Computed values

- Cu2ZnSiSe4 (I-4): r²SCAN maximum longitudinal piezoelectric coefficient e_33* 0.05 C/m², longitudinal piezoelectric d constant maximised over direction 0.6 pC/N, maximum shear piezoelectric coefficient d 1.4 pC/N, magnitude of the hydrostatic piezoelectric coefficient d_h 0.0 pC/N, maximum longitudinal g coefficient 6.7 mV m/N, square of the maximum thickness-mode electromechanical coupling factor 0.0 %
- orthorhombic Mg3HgSe4 (Pmn21, #31): r2SCAN+rVV10 and r2SCAN maximum longitudinal piezoelectric coefficient e_33* 0.37 C/m², longitudinal piezoelectric d constant maximised over direction 8.6 pC/N, maximum shear piezoelectric coefficient d 14.3 pC/N, magnitude of the hydrostatic piezoelectric coefficient d_h 0.5 pC/N, maximum longitudinal g coefficient 99.1 mV m/N, square of the maximum thickness-mode electromechanical coupling factor 2.0 %
- Pb2Sb2O7 (Ima2): r²SCAN maximum longitudinal piezoelectric coefficient e_33* 0.39 C/m², longitudinal piezoelectric d constant maximised over direction 2.0 pC/N, maximum shear piezoelectric coefficient d 3.8 pC/N, magnitude of the hydrostatic piezoelectric coefficient d_h 2.1 pC/N, maximum longitudinal g coefficient 10.9 mV m/N, square of the maximum thickness-mode electromechanical coupling factor 0.3 %
- monoclinic Mg2VO3(PO4) (Cm, #8): r²SCAN maximum longitudinal piezoelectric coefficient e_33* 2.18 C/m², longitudinal piezoelectric d constant maximised over direction 24.3 pC/N, maximum shear piezoelectric coefficient d 26.8 pC/N, magnitude of the hydrostatic piezoelectric coefficient d_h 9.8 pC/N, maximum longitudinal g coefficient 136 mV m/N, square of the maximum thickness-mode electromechanical coupling factor 21.6 %
- tetragonal CsPO2N2H4 (P43212, #96): r²SCAN maximum longitudinal piezoelectric coefficient e_33* 0.00 C/m², longitudinal piezoelectric d constant maximised over direction 0.0 pC/N, maximum shear piezoelectric coefficient d 2.7 pC/N, magnitude of the hydrostatic piezoelectric coefficient d_h 0.0 pC/N, maximum longitudinal g coefficient 0.0 mV m/N, square of the maximum thickness-mode electromechanical coupling factor 0.0 %
- hexagonal Na6MnS4 (P63mc, #186): r2SCAN and HSE06 maximum longitudinal piezoelectric coefficient e_33* 0.35 C/m², longitudinal piezoelectric d constant maximised over direction 9.7 pC/N, maximum shear piezoelectric coefficient d 12.6 pC/N, magnitude of the hydrostatic piezoelectric coefficient d_h 1.8 pC/N, maximum longitudinal g coefficient 130 mV m/N, square of the maximum thickness-mode electromechanical coupling factor 3.3 %
- tetragonal Ba4As2O (I4mm, #107): r2SCAN+rVV10 and r2SCAN maximum longitudinal piezoelectric coefficient e_33* 0.79 C/m², longitudinal piezoelectric d constant maximised over direction 17.9 pC/N, maximum shear piezoelectric coefficient d 32.1 pC/N, magnitude of the hydrostatic piezoelectric coefficient d_h 2.4 pC/N, maximum longitudinal g coefficient 91.4 mV m/N, square of the maximum thickness-mode electromechanical coupling factor 4.9 %
- monoclinic Ga2SeS2 (Cc, #9): r²SCAN maximum longitudinal piezoelectric coefficient e_33* 0.23 C/m², longitudinal piezoelectric d constant maximised over direction 3.8 pC/N, maximum shear piezoelectric coefficient d 7.7 pC/N, magnitude of the hydrostatic piezoelectric coefficient d_h 4.2 pC/N, maximum longitudinal g coefficient 47.3 mV m/N, square of the maximum thickness-mode electromechanical coupling factor 0.8 %
- monoclinic Na2S4O6·2H2O (C2, #5): r²SCAN maximum longitudinal piezoelectric coefficient e_33* 0.28 C/m², longitudinal piezoelectric d constant maximised over direction 11.8 pC/N, magnitude of the hydrostatic piezoelectric coefficient d_h 5.4 pC/N, maximum longitudinal g coefficient 240 mV m/N, square of the maximum thickness-mode electromechanical coupling factor 4.8 %, maximum effective transverse piezoelectric coefficient e_31,f 0.22 C/m²
- triclinic Mn2GaCrO6 (P1, #1): r2SCAN+U and HSE06 maximum longitudinal piezoelectric coefficient e_33* 1.24 C/m², longitudinal piezoelectric d constant maximised over direction 7.7 pC/N, maximum shear piezoelectric coefficient d 13.8 pC/N, magnitude of the hydrostatic piezoelectric coefficient d_h 3.4 pC/N, maximum longitudinal g coefficient 57.2 mV m/N, square of the maximum thickness-mode electromechanical coupling factor 4.4 %
- sodalite-type Cd4Al6O12Te: r²SCAN maximum longitudinal piezoelectric coefficient e_33* 0.25 C/m², longitudinal piezoelectric d constant maximised over direction 3.0 pC/N, maximum shear piezoelectric coefficient d 5.2 pC/N, magnitude of the hydrostatic piezoelectric coefficient d_h 0.0 pC/N, maximum longitudinal g coefficient 47.2 mV m/N, square of the maximum thickness-mode electromechanical coupling factor 0.6 %
- trigonal ZnTa2O6 (P321, #150): r²SCAN maximum longitudinal piezoelectric coefficient e_33* 0.17 C/m², longitudinal piezoelectric d constant maximised over direction 0.8 pC/N, maximum shear piezoelectric coefficient d 5.4 pC/N, magnitude of the hydrostatic piezoelectric coefficient d_h 0.0 pC/N, maximum longitudinal g coefficient 3.7 mV m/N, square of the maximum thickness-mode electromechanical coupling factor 0.0 %
- orthorhombic C3H5NO2SZn (P212121, #19): r2SCAN+rVV10 and r2SCAN maximum longitudinal piezoelectric coefficient e_33* 0.01 C/m², longitudinal piezoelectric d constant maximised over direction 1.3 pC/N, magnitude of the hydrostatic piezoelectric coefficient d_h 0.0 pC/N, maximum longitudinal g coefficient 25.9 mV m/N, square of the maximum thickness-mode electromechanical coupling factor 0.0 %, maximum thickness-shear electromechanical coupling coefficient k² 0.6 %
- LiScP2O7 (P21): r²SCAN maximum longitudinal piezoelectric coefficient e_33* 0.19 C/m², longitudinal piezoelectric d constant maximised over direction 2.0 pC/N, maximum shear piezoelectric coefficient d 3.0 pC/N, magnitude of the hydrostatic piezoelectric coefficient d_h 3.2 pC/N, maximum longitudinal g coefficient 33.1 mV m/N, square of the maximum thickness-mode electromechanical coupling factor 0.4 %
- Co4SnS8 (F-43m): r²SCAN maximum longitudinal piezoelectric coefficient e_33* 0.06 C/m², longitudinal piezoelectric d constant maximised over direction 0.5 pC/N, maximum shear piezoelectric coefficient d 0.9 pC/N, magnitude of the hydrostatic piezoelectric coefficient d_h 0.0 pC/N, maximum longitudinal g coefficient 4.4 mV m/N, square of the maximum thickness-mode electromechanical coupling factor 0.0 %
- BiSb3Te6 (Cm): r2SCAN+rVV10 and r2SCAN maximum longitudinal piezoelectric coefficient e_33* 0.41 C/m², longitudinal piezoelectric d constant maximised over direction 5.4 pC/N, maximum shear piezoelectric coefficient d 9.3 pC/N, magnitude of the hydrostatic piezoelectric coefficient d_h 2.7 pC/N, maximum longitudinal g coefficient 9.7 mV m/N, square of the maximum thickness-mode electromechanical coupling factor 0.2 %
- KLaGeS4 (P21): r2SCAN+rVV10 and r2SCAN maximum longitudinal piezoelectric coefficient e_33* 0.77 C/m², longitudinal piezoelectric d constant maximised over direction 15.6 pC/N, maximum shear piezoelectric coefficient d 17.8 pC/N, magnitude of the hydrostatic piezoelectric coefficient d_h 10.7 pC/N, maximum longitudinal g coefficient 120 mV m/N, square of the maximum thickness-mode electromechanical coupling factor 8.8 %
- tetragonal YScO2S (P4mm, #99): r²SCAN maximum longitudinal piezoelectric coefficient e_33* 0.43 C/m², longitudinal piezoelectric d constant maximised over direction 4.7 pC/N, maximum shear piezoelectric coefficient d 10.4 pC/N, magnitude of the hydrostatic piezoelectric coefficient d_h 2.5 pC/N, maximum longitudinal g coefficient 43.1 mV m/N, square of the maximum thickness-mode electromechanical coupling factor 1.4 %
- orthorhombic SiTe (Cmc21, #36): r2SCAN+rVV10 and r2SCAN maximum longitudinal piezoelectric coefficient e_33* 0.40 C/m², longitudinal piezoelectric d constant maximised over direction 8.4 pC/N, maximum shear piezoelectric coefficient d 21.8 pC/N, magnitude of the hydrostatic piezoelectric coefficient d_h 9.1 pC/N, maximum longitudinal g coefficient 63.1 mV m/N, square of the maximum thickness-mode electromechanical coupling factor 1.2 %
- MgGa2Te4 (I-4): r2SCAN+rVV10 and r2SCAN maximum longitudinal piezoelectric coefficient e_33* 0.10 C/m², longitudinal piezoelectric d constant maximised over direction 2.1 pC/N, maximum shear piezoelectric coefficient d 5.2 pC/N, magnitude of the hydrostatic piezoelectric coefficient d_h 0.0 pC/N, maximum longitudinal g coefficient 22.9 mV m/N, square of the maximum thickness-mode electromechanical coupling factor 0.2 %
- monoclinic BaGaAlO4 (C2, #5): r²SCAN maximum longitudinal piezoelectric coefficient e_33* 0.95 C/m², longitudinal piezoelectric d constant maximised over direction 10.2 pC/N, maximum shear piezoelectric coefficient d 15.3 pC/N, magnitude of the hydrostatic piezoelectric coefficient d_h 6.1 pC/N, maximum longitudinal g coefficient 113 mV m/N, square of the maximum thickness-mode electromechanical coupling factor 8.7 %
- trigonal NiInGaF6 (P312, #149): r2SCAN+U and HSE06 maximum longitudinal piezoelectric coefficient e_33* 0.00 C/m², longitudinal piezoelectric d constant maximised over direction 0.2 pC/N, maximum shear piezoelectric coefficient d 3.2 pC/N, magnitude of the hydrostatic piezoelectric coefficient d_h 0.0 pC/N, maximum longitudinal g coefficient 2.5 mV m/N, square of the maximum thickness-mode electromechanical coupling factor 0.0 %
- rhombohedral Zn3In2Se6 (R3, #146): r2SCAN+rVV10 and r2SCAN maximum longitudinal piezoelectric coefficient e_33* 0.20 C/m², longitudinal piezoelectric d constant maximised over direction 4.7 pC/N, maximum shear piezoelectric coefficient d 8.7 pC/N, magnitude of the hydrostatic piezoelectric coefficient d_h 0.4 pC/N, maximum longitudinal g coefficient 51.9 mV m/N, square of the maximum thickness-mode electromechanical coupling factor 0.6 %
- Cu2InAlSe4 (I-42m): r²SCAN maximum longitudinal piezoelectric coefficient e_33* 0.12 C/m², longitudinal piezoelectric d constant maximised over direction 1.6 pC/N, maximum shear piezoelectric coefficient d 3.7 pC/N, magnitude of the hydrostatic piezoelectric coefficient d_h 0.0 pC/N, maximum longitudinal g coefficient 16.2 mV m/N, square of the maximum thickness-mode electromechanical coupling factor 0.1 %
- 6H-ZnSe (P63mc, #186): r²SCAN maximum longitudinal piezoelectric coefficient e_33* 0.02 C/m², longitudinal piezoelectric d constant maximised over direction 0.3 pC/N, maximum shear piezoelectric coefficient d 0.6 pC/N, magnitude of the hydrostatic piezoelectric coefficient d_h 0.2 pC/N, maximum longitudinal g coefficient 3.4 mV m/N, square of the maximum thickness-mode electromechanical coupling factor 0.0 %
- half-Heusler LaPdBi: r2SCAN+rVV10 and r2SCAN maximum longitudinal piezoelectric coefficient e_33* 0.21 C/m², longitudinal piezoelectric d constant maximised over direction 3.4 pC/N, maximum shear piezoelectric coefficient d 5.9 pC/N, magnitude of the hydrostatic piezoelectric coefficient d_h 0.0 pC/N, maximum longitudinal g coefficient 18.0 mV m/N, square of the maximum thickness-mode electromechanical coupling factor 0.2 %
- trigonal SrPtWO6 (P312, #149): r²SCAN maximum longitudinal piezoelectric coefficient e_33* 0.17 C/m², longitudinal piezoelectric d constant maximised over direction 2.8 pC/N, maximum shear piezoelectric coefficient d 7.9 pC/N, magnitude of the hydrostatic piezoelectric coefficient d_h 0.0 pC/N, maximum longitudinal g coefficient 21.1 mV m/N, square of the maximum thickness-mode electromechanical coupling factor 0.1 %
- SrMnSeO6 (P312): r2SCAN+U and HSE06 maximum longitudinal piezoelectric coefficient e_33* 0.18 C/m², longitudinal piezoelectric d constant maximised over direction 1.3 pC/N, maximum shear piezoelectric coefficient d 2.6 pC/N, magnitude of the hydrostatic piezoelectric coefficient d_h 0.0 pC/N, maximum longitudinal g coefficient 11.4 mV m/N, square of the maximum thickness-mode electromechanical coupling factor 0.1 %
- cubic TaFeRuAl (F-43m, #216): r²SCAN maximum longitudinal piezoelectric coefficient e_33* 0.56 C/m², longitudinal piezoelectric d constant maximised over direction 1.9 pC/N, maximum shear piezoelectric coefficient d 3.3 pC/N, magnitude of the hydrostatic piezoelectric coefficient d_h 0.0 pC/N, maximum longitudinal g coefficient 4.2 mV m/N, square of the maximum thickness-mode electromechanical coupling factor 0.2 %
- half-Heusler DyNiBi: r²SCAN maximum longitudinal piezoelectric coefficient e_33* 0.24 C/m², longitudinal piezoelectric d constant maximised over direction 2.5 pC/N, maximum shear piezoelectric coefficient d 4.3 pC/N, magnitude of the hydrostatic piezoelectric coefficient d_h 0.0 pC/N, maximum longitudinal g coefficient 12.4 mV m/N, square of the maximum thickness-mode electromechanical coupling factor 0.2 %
- MgTe (R3m): r2SCAN+rVV10 and r2SCAN maximum longitudinal piezoelectric coefficient e_33* 0.24 C/m², longitudinal piezoelectric d constant maximised over direction 6.4 pC/N, maximum shear piezoelectric coefficient d 9.8 pC/N, magnitude of the hydrostatic piezoelectric coefficient d_h 0.1 pC/N, maximum longitudinal g coefficient 95.0 mV m/N, square of the maximum thickness-mode electromechanical coupling factor 1.3 %
- monoclinic TiSnO4 (Cm, #8): r²SCAN maximum longitudinal piezoelectric coefficient e_33* 1.74 C/m², longitudinal piezoelectric d constant maximised over direction 5.2 pC/N, maximum shear piezoelectric coefficient d 5.8 pC/N, magnitude of the hydrostatic piezoelectric coefficient d_h 4.3 pC/N, maximum longitudinal g coefficient 29.1 mV m/N, square of the maximum thickness-mode electromechanical coupling factor 5.3 %